Calculations on neutral Pd<sub>Zn</sub> (site 2 of 3) in tetragonal La<sub>2</sub>Pd<sub>3</sub>Zn<sub>4</sub>Al (space group P-4m2) (30-atom host supercell) with rev-vdW-DF2 yield a N(E) within ~0.4 eV of E<sub>F</sub> of 0.528 states/eV per atom.
With WC, we obtain for Nb substituting for Zr (site 1 of 2) in Zr3MoRu2Si3 (space group Cm) (1 in 9) a N(E) within ~0.4 eV of E<sub>F</sub> of 0.410 states/eV per atom.
With GGA-PBEsol, we obtain for BaSrNiBiO6 (space group I-4m2) a volume per atom of 13.1 Å3/atom.
With r²SCAN, we obtain for the (010) surface of orthorhombic YPdGa<sub>2</sub> (space group Cmcm) (t<sub>film</sub> = 15.0 Å) a surface energy per unit area of 1.22 J/m2.
Calculations on RbTlClBr (space group P4/mmm) with HSE yield a calculated largest gap near E<sub>F</sub> of 3.714 eV and a calculated ε(lowest unoccupied) − ε(highest occupied) of 3.714 eV.
Calculations on the (010) surface of Cd2SeTe (space group Pmc21) (7.7 Å film) with HSE yield a calculated VBM–CBM gap of 1.78 eV.
With HSE, we obtain for O<sub>Cl</sub> in B1 KCl (12.5% O doping) a cell spin magnetic moment of 1 μ_B and a largest single-site spin moment (m<sub>max</sub>) of 0.968 μ_B.
Calculations on Ru substituting for Ta (site 2 of 2) in Ta3N5 (space group Cmcm) (1 in 18) with r²SCAN yield a unit-cell edge length a of 3.877 Å, a length of lattice vector b of 10.23 Å, a length of lattice vector c of 10.28 Å, a mean dopant-site bond length (CN = 6) of 2.064 Å and a change in average atomic volume of -0.374 %.